According to HSE, cadmium substituting for indium (Cd_In) in cubic ZnIn₂ in Fm-3m, cubic (site fraction 1/16) (remark: doubtful) has a density of states within about 0.4 eV of the Fermi energy of 0.313 states/eV per atom.

According to HSE, germanium substituting for tungsten (Ge_W) in tetragonal W₂B in I4/mcm, tetragonal (site fraction 1/16) has a density of states within about 0.4 eV of the Fermi energy of 0.389 states/eV per atom.

At the SOGGA level, a neutral Ga vacancy (site 2 of 2) in ZnGa3Al12 in P4/mmm (32-atom cell) shows a density of states within about 0.4 eV of the Fermi energy of 0.406 states/eV per atom.

According to r²SCAN, chromium substituting for vanadium (Cr_V) in rhombohedral Zr₂TiVN₄ in R3m, rhombohedral (site fraction 1/4) (remark: doubtful: the cells may be in different spin or electronic states, so their differences needn't come from the stated change) has a density of states within about 0.4 eV of the Fermi energy of 0.403 states/eV per atom.

At the revTPSS level, cubic ordered Nb₃Se₀.₅S₀.₅ in Pm-3, cubic shows a density of states within about 0.4 eV of the Fermi energy of 0.557 states/eV per atom.

According to mBEEF, tetragonal Ba₂Pt₃AgSn₄ in P-4m2, tetragonal has a density of states within about 0.4 eV of the Fermi energy of 0.483 states/eV per atom.

At the r²SCAN-L level, a neutral vacant barium site (Va_Ba) in rhombohedral BaHfP₂ in R-3m, rhombohedral (28-atom simulation cell) shows a density of states within about 0.4 eV of the Fermi energy of 0.334 states/eV per atom.

At the OFR2 level, a neutral vacant titanium site (Va_Ti) in trigonal TiTaGe in P31m, trigonal (27-atom simulation cell) shows a density of states within about 0.4 eV of the Fermi energy of 0.479 states/eV per atom.

According to HSE, aluminum substituting for tin (Al_Sn) (12-fold site) in monoclinic ZrTi₆Sn₄ in C2/m, monoclinic (site fraction 1/12) has a density of states within about 0.4 eV of the Fermi energy of 0.704 states/eV per atom.

According to GGA-PBEsol, orthorhombic Y₂ScNiCu₂Al₃ in Amm2, orthorhombic has a density of states within about 0.4 eV of the Fermi energy of 0.738 states/eV per atom.

At the HSE03 level, hexagonal Ca₂PdAl₃ in P6₃/mmc, hexagonal shows a density of states within about 0.4 eV of the Fermi energy of 0.369 states/eV per atom.

At the GGA-PBEsol level, titanium substituting for iron (Ti_Fe) in orthorhombic FeVO₄ in Pnc2, orthorhombic (site fraction 1/4) (remark: not the ground state) shows a density of states within about 0.4 eV of the Fermi energy of 0.400 states/eV per atom, an electron spin polarization in an energy window around E_F of -82.03 %, a net spin magnetization integrated over the cell of 14 μB and a highest spin magnetic moment among all atomic sites of 3.605 μB.

At the GGA-PBEsol level, hexagonal antiperovskite NaBa₃N shows a density of states within about 0.4 eV of the Fermi energy of 0.807 states/eV per atom.

At the GGA-PBEsol level, neutral antisite tungsten on the tantalum sublattice (W_Ta) in hexagonal Ta₂W₃C₅ in P-6m2, hexagonal (40-atom simulation cell) shows a density of states within about 0.4 eV of the Fermi energy of 0.397 states/eV per atom.

At the LDA level, magnesium substituting for bismuth (Mg_Bi) (site 1 of 2) in rhombohedral Bi₃Se₄ in R-3m, rhombohedral (site fraction 1/12) shows a density of states within about 0.4 eV of the Fermi energy of 0.359 states/eV per atom.

At the OFR2 level, NdBi2O4I in P4/mmm shows a density of states within about 0.4 eV of the Fermi energy of 0.304 states/eV per atom, an electron spin polarization in an energy window around E_F of 99.21 % and a highest spin magnetic moment among all atomic sites of 2.263 μB.

According to GGA-PBEsol, titanium substituting for hafnium (Ti_Hf) (8-fold site) in hexagonal Hf₅Ge₃ in P6₃/mcm, hexagonal (x_Ti = 5%) has a density of states within about 0.4 eV of the Fermi energy of 0.506 states/eV per atom.

At the r²SCAN level, a neutral vacant silver site (Va_Ag) in triclinic AgSnF₆ in P-1, triclinic (32-atom simulation cell) shows a density of states within about 0.4 eV of the Fermi energy of 0.348 states/eV per atom.

At the r²SCAN level, V substituting for Ta in TaRhSi in Pnma (1 in 8) (remark: doubtful: the average over energy may be far from the value at the Fermi level itself, and can even change the other way) shows a density of states within about 0.4 eV of the Fermi energy of 0.347 states/eV per atom.

At the HSE level, silicon substituting for aluminum (Si_Al) (next to 6 Cu) in monoclinic TiCu₇Al₅ in C2, monoclinic (site fraction 1/10) shows a density of states within about 0.4 eV of the Fermi energy of 0.260 states/eV per atom.

At the r²SCAN level, hexagonal ScAgGa in P-6m2, hexagonal shows a density of states within about 0.4 eV of the Fermi energy of 0.562 states/eV per atom.

At the BEEF-vdW level, nickel substituting for zinc (Ni_Zn) in hexagonal CaZnSi in P6₃/mmc, hexagonal (site fraction 1/8) shows a density of states within about 0.4 eV of the Fermi energy of 0.354 states/eV per atom.

According to HSE, hexagonal SrPd₂Ga₃ in P6/mmm, hexagonal has a density of states within about 0.4 eV of the Fermi energy of 0.429 states/eV per atom.

At the r²SCAN+rVV10 level, a sheet of Hf3SnSe6Te2 shows a density of states within about 0.4 eV of the Fermi energy of 0.142 states/eV per atom.